LuAlO3 [Pmc21] by vdW-DF-cx (remark: doubtful: it includes the strain energy of another functional's geometry) -> formation energy -3.53 eV per atom